BaAlH5 (Pna21) by r2SCAN -> total magnetic moment per atom 0.0 Bohr magnetons per atom